When VO2 [Pbca] is calculated with r²SCAN+U, the density is 4.47 g/cm³. When VO2 (P21/c) is measured, the density is 4.65 g/cm³ (specific gravity).